When the dissociation of adsorbed CHCHCHC(CH)CHC into adsorbed CCHCHC(CH)CHC and H on Rh(111) is calculated with rev-vdW-DF2 (remark: this method missed its lab check), the activation barrier from the adsorbed reactant is 0.44 eV.